DFT results

* amorphous form of Ga2O3, Ga atom (bonded to 4 O; 3.41 Å from the defect) at an O vacancy (charge +2; the missing O was bonded to 3 Ga; nearest metals Ga at 2.0 Å, Ga at 2.2 Å, Ga at 2.6 Å, Ga at 3.1 Å and Ga at 3.4 Å): HSE06 on r2SCAN geometries (remark: such values missed their lab check; a learned potential made the glass) nuclear quadrupole coupling constant C_Q of ⁷¹Ga 19.0 MHz
* gallium zinc oxide (amorphous, 2 Ga per 1 Zn), Ga atom (neighbours O at 1.82, 1.83 and 1.86 Å; H at 1.60 Å; nearest metal Ga at 2.95 Å; 1.6 Å from the defect) at an O vacancy holding two H (charge 0; as two H on metals; the missing O was bonded to 2 Ga and 1 Zn; nearest metals Ga at 1.7 Å, Ga at 1.9 Å, Zn at 2.0 Å, Zn at 3.0 Å and Ga at 3.1 Å): HSE06 on r2SCAN geometries (remark: such values missed their lab check; a learned potential made the glass) nuclear quadrupole coupling constant C_Q of ⁷¹Ga 10.9 MHz, EFG tensor asymmetry 0.81